Computed values

Q: What does harmonic transition-state theory on RPBE//rev-vdW-DF2 give for CH$_2$CHCH* → CHCHCH* + H* on η2-CuAl(001) (Al/Cu-terminated, axis convention b < c < a)?
A: The log10 of the rate constant of the forward reaction in s⁻¹ at 200 °C is 1.7, the log10 of the rate constant of the forward reaction in s⁻¹ at 300 °C is 3.6, the log10 of the rate constant of the forward reaction in s⁻¹ at 400 °C is 5.0 and the log10 of the reverse rate constant in s⁻¹ at 300 °C, per site at unit coverages is 6.3.

Q: What does harmonic transition-state theory on optB88-vdW//rev-vdW-DF2 give for MoOCl$_4$* dissociation to MoCl$_4$* + O* on CO/Mo(321) with 7.2 CO species/nm² (simulation cell of 1.11 nm² in the surface plane) (remark: the same calculation in rev-vdW-DF2 missed its lab check on clean surfaces' barriers; the layer rearranges into a higher form than its reference, and a lower one may exist; it may split as it lands; the saddle has no imaginary mode on a rigid slab; may be too fast, as any rise to the separated fragments isn't counted; further bonds break past the saddle)?
A: The log10 of the rate constant of the forward reaction in s⁻¹ at 200 °C is 10.6, the log10 of the rate constant of the forward reaction in s⁻¹ at 300 °C is 11.0 and the log10 of the rate constant of the forward reaction in s⁻¹ at 400 °C is 11.2.

Q: What does harmonic transition-state theory on optB88-vdW//rev-vdW-DF2 give for the reaction AlH3(N(CH3)3)* → AlH3* + N(CH3)3* on Al/Ni-terminated NiAl(110) precovered with 3.2 PF3 per nm² (simulation cell of 0.94 nm² in the surface plane) (remark: the same calculation in rev-vdW-DF2 missed its lab check on clean surfaces' barriers; no saddle was found on the path; may be too fast, as any rise to the separated fragments isn't counted)?
A: The log10 of the rate constant of the forward reaction in s⁻¹ at 200 °C is 5.4, the log10 of the rate constant of the forward reaction in s⁻¹ at 300 °C is 7.3, the log10 of the rate constant of the forward reaction in s⁻¹ at 400 °C is 8.6 and the log10 of the reactive sticking coefficient at 300 °C, neglecting site blocking by the layer is 0.0.

Q: What does harmonic transition-state theory on r2SCAN+rVV10//rev-vdW-DF2 give for the reaction Rh(EtCp)* → Rh* + (EtCp)* on Rh(211) (remark: the same calculation in rev-vdW-DF2 missed its lab check on barriers; an adsorbate's ring lies on the surface, and has nearly left its metal; an earlier saddle may be higher; the slab's lower magnetic state isn't used)?
A: The log10 of the rate constant of the forward reaction in s⁻¹ at 200 °C is 6.2, the log10 of the rate constant of the forward reaction in s⁻¹ at 300 °C is 7.3 and the log10 of the rate constant of the forward reaction in s⁻¹ at 400 °C is 8.1.

Q: What does harmonic transition-state theory on optB88-vdW//rev-vdW-DF2 give for the reaction Ni(CH2CHCH2)2* → Ni(CH2CHCH2)* + CH2CHCH2* on Ni-terminated δ-Ni2Si(100) (axes b < a < c) precovered with 5.7 Cl per nm² (simulation cell of 1.05 nm² in the surface plane) (remark: the same calculation in rev-vdW-DF2 missed its lab check on clean surfaces' barriers; the saddle has no imaginary mode on a rigid slab; close to its periodic image, so may depend on the cell's size; may be too fast, as any rise to the separated fragments isn't counted)?
A: The log10 of the rate constant of the forward reaction in s⁻¹ at 200 °C is 7.2, the log10 of the rate constant of the forward reaction in s⁻¹ at 300 °C is 8.2, the log10 of the rate constant of the forward reaction in s⁻¹ at 400 °C is 8.9 and the log10 of the reactive sticking coefficient at 300 °C, neglecting site blocking by the layer is 0.0.

Q: What does harmonic transition-state theory on RPBE//rev-vdW-DF2 give for the loss of one H atom from adsorbed CH$_3$NCH to the Pt(111) surface, leaving CH$_2$NCH* and H*?
A: The log10 of the rate constant of the forward reaction in s⁻¹ at 200 °C is 2.1, the log10 of the rate constant of the forward reaction in s⁻¹ at 300 °C is 3.9, the log10 of the rate constant of the forward reaction in s⁻¹ at 400 °C is 5.1 and the log10 of the reverse rate constant in s⁻¹ at 300 °C, per site at unit coverages is 6.8.

Task: estimate the harmonic transition-state theory on optB88-vdW//rev-vdW-DF2 result for the reaction Ni(CH3CH(CH2)CH3)Cl* → Ni(CH3C(CH2)CH3)Cl* + H* on Al-terminated Ni2Al3(10-11) (remark: the same calculation in rev-vdW-DF2 missed its lab check on barriers; the barrier may be too low, as DFT didn't follow the whole path).
Answer: log10 of the rate constant of the forward reaction in s⁻¹ at 200 °C 9.6, log10 of the rate constant of the forward reaction in s⁻¹ at 300 °C 10.1, log10 of the rate constant of the forward reaction in s⁻¹ at 400 °C 10.5 and log10 of the reverse rate constant in s⁻¹ at 300 °C, per site at unit coverages 8.4

Q: What does harmonic transition-state theory on r2SCAN+rVV10//rev-vdW-DF2 give for Si$_3$H$_8$_ad + Cl_ad → SiH$_3$SiH$_2$SiH$_2$_ad + HCl_ad on HfSi(210) (Si-terminated, b < c < a) (remark: the same calculation in rev-vdW-DF2 missed its lab check on barriers; an adsorbate has partly split; a reactant or product has no intact minimum)?
A: The log10 k$_{fwd}$ (s⁻¹ per site, unit coverages) at 200 °C is -8.3, the log10 k$_{fwd}$ (s⁻¹ per site, unit coverages) at 300 °C is -4.4 and the log10 k$_{fwd}$ (s⁻¹ per site, unit coverages) at 400 °C is -1.7.

Q: What does harmonic transition-state theory on r2SCAN+rVV10//rev-vdW-DF2 give for the loss of one H atom from adsorbed CH$_2$C(O)O to the Ir(100) surface, leaving CHC(O)O* and H* (remark: the same calculation in rev-vdW-DF2 missed its lab check on barriers)?
A: The log10 of the rate constant of the forward reaction in s⁻¹ at 200 °C is 8.7, the log10 of the rate constant of the forward reaction in s⁻¹ at 300 °C is 9.6, the log10 of the rate constant of the forward reaction in s⁻¹ at 400 °C is 10.2 and the log10 of the reverse rate constant in s⁻¹ at 300 °C, per site at unit coverages is 5.9.

Task: estimate the harmonic transition-state theory on r2SCAN+rVV10//rev-vdW-DF2 result for the reaction Co(iPr-amd)* → Co(CH3CH(CH3)NC(CH2)NCH(CH3)CH3)* + H* on Co/Si-terminated CoSi2(110) (iPr-amd: N,N'-diisopropylacetamidinate) (remark: the same calculation in rev-vdW-DF2 missed its lab check on barriers; a much lower path may exist).
Answer: log10 of the rate constant of the forward reaction in s⁻¹ at 200 °C -4.2, log10 of the rate constant of the forward reaction in s⁻¹ at 300 °C -1.3, log10 of the rate constant of the forward reaction in s⁻¹ at 400 °C 0.7 and log10 of the reverse rate constant in s⁻¹ at 300 °C, per site at unit coverages 1.5

Q: What does harmonic transition-state theory on RPBE//rev-vdW-DF2 give for the step Ru(acac)2(CO)$_2$* → Ru(acac)(CO)$_2$* + acac* on an Ru(0001) slab carrying 3.8 preadsorbed NH per nm² (1.59 nm² cell, acac: acetylacetonate) (remark: DFT didn't follow the whole path; may be too fast, as any rise to the separated fragments isn't counted; the reactant is unbound in this method, so this means little)?
A: The log10 of the rate constant of the forward reaction in s⁻¹ at 200 °C is 5.7, the log10 of the rate constant of the forward reaction in s⁻¹ at 300 °C is 7.1 and the log10 of the rate constant of the forward reaction in s⁻¹ at 400 °C is 8.1.

Task: estimate the harmonic transition-state theory on optB88-vdW//rev-vdW-DF2 result for the SiH$_3$Br* → SiH$_2$Br* + H* step on ZrSi$_2$(021) with Si termination and axes c < a < b (remark: the same calculation in rev-vdW-DF2 missed its lab check on barriers).
Answer: log10 of the rate constant of the forward reaction in s⁻¹ at 200 °C 10.4, log10 of the rate constant of the forward reaction in s⁻¹ at 300 °C 10.8, log10 of the rate constant of the forward reaction in s⁻¹ at 400 °C 11.0, log10 of the reverse rate constant in s⁻¹ at 300 °C, per site at unit coverages 0.9 and log10 γ at 300 °C, γ = reaction probability per gas-surface collision -0.9